DFT results

TiTa4NbC6 in No. 156, neutral carbon vacancy (site 1 of 6), 48-atom supercell by PBEsol → density of states N(E) averaged over approximately EF ± 0.4 eV 0.317 states/eV per atom